DD-PBE0 on HSE06 geometries predicts that the Cu$_{Si}$ defect in 4H-SiC (4H phase, S = 3/2 center at the Si h site, net charge 0 e, local symmetry close to C_3v) has a net unpaired spin on all carbon atoms combined of 2.12 electrons, a net unpaired spin on all copper atoms combined of 0.68 electrons and a net unpaired spin on all silicon atoms combined of 0.20 electrons.